AlB2-type YB2, Sb-on-Y substitution (Sb_Y), 1/18 substitution by DFT-PBEsol → a-axis lattice constant 3.251 Å, lattice parameter c 3.856 Å, ⟨d⟩ from the doped site to its 12 NNs 2.777 Å, change in average atomic volume -0.540 %
K2CdSnS4(1 0 0) slab (#82), t_film = 7.2 Å by DFT-HSE06 → electron affinity (EA) 3.40 eV
YAg2Al (#225) by LDA (VWN) → calculated band gap 0.00 eV
SrNi4O8 (R-3m), F substituting for O (site 2 of 2), 1 in 16 by DFT-r2SCAN → D(E) averaged from about 0.4 eV below to about 0.4 eV above EF 0.381 states/eV per atom, spin polarization P close to the Fermi level 32.63 %, total magnetization of the cell 4.866 Bohr magnetons, largest local magnetic moment (spin contribution) 1.490 Bohr magnetons
Y2BiO2 (I4/mmm), Al atom occupying a Bi lattice site, site fraction 1/5 by DFT-r2SCAN → a-axis lattice constant 3.843 Å, lattice parameter c 13.70 Å, ⟨d⟩ from the doped site to its 20 NNs 3.754 Å, change in average atomic volume 0.287 %
MgPdF6(10-10) slab (#148), t_film = 7.2 Å by DFT-HSE06 (remark: doubtful: it includes the strain energy of another functional's geometry) → surface formation energy 1.50 J/m2
D019 MoIr3, Zr-on-Ir substitution (Zr_Ir), 5.56% Zr substitution by DFT-HSE06 → D(E) averaged from about 0.4 eV below to about 0.4 eV above EF 0.516 states/eV per atom
CaAgF3 (#161), neutral Cu in an interstitial position (Cu_i), relative to the pure elements, supercell of 30 atoms by DFT-PBEsol → formation energy 2.35 eV
K2TaNbO6 (#44), neutral O vacancy (V_O) (site 2 of 3), periodic cell with 30 atoms by DFT-PBEsol (remark: doubtful: the moment doesn't fit the electron count, so bands are partly filled on this k-mesh) → total magnetization of the cell 0.865 Bohr magnetons, largest local magnetic moment (spin contribution) 0.098 Bohr magnetons
SbVO4(0 0 1) slab (#14), t_film = 10.3 Å by WC (remark: not the ground state) → magnetic moment per atom 0.16 μ_B/atom
Eu2SO6 (#15), neutral O vacancy (V_O) (site 3 of 3), periodic cell with 36 atoms by DFT-PBEsol → D(E) averaged from about 0.4 eV below to about 0.4 eV above EF 1.507 states/eV per atom, spin polarization P close to the Fermi level 100 %, total magnetization of the cell 50 Bohr magnetons, largest local magnetic moment (spin contribution) 6.213 Bohr magnetons
BaRhIrSn2(1 0 0) slab (#119), t_film = 6.7 Å by DFT-HSE06 → workfunction 3.50 eV